Calculated properties

crystal	space group	theory	result
YNaSe<sub>2</sub>	R-3m, #166	r²SCAN+rVV10	static dielectric constant 12.4
KSbO<sub>2</sub>	C2/c, #15	r²SCAN	net magnetic moment 0.00 μB/atom